Calculated properties

Si(110) with a monolayer of H (one on each outermost Si atom), etch step (*Si)(*SiH)2SiH + HF(g) + H2O(g) → (*Si)(*SiH)SiHF + *SiH2 + H2O(g) (HF breaking the Si-Si chain bond, with H2O as the proton's relay), 1.25 nm² cell | transition-state theory on r²SCAN+rVV10 (remark: this method missed its lab check on barriers; a lower path may exist) | log₁₀ of the surface reaction rate constant k (s⁻¹) from the adsorbed state at 25 °C -20.9 | log₁₀ of the surface reaction rate constant k (s⁻¹) from the adsorbed state at 250 °C -7.5 | log₁₀ of the surface reaction rate constant k (s⁻¹) from the adsorbed state at 600 °C -0.5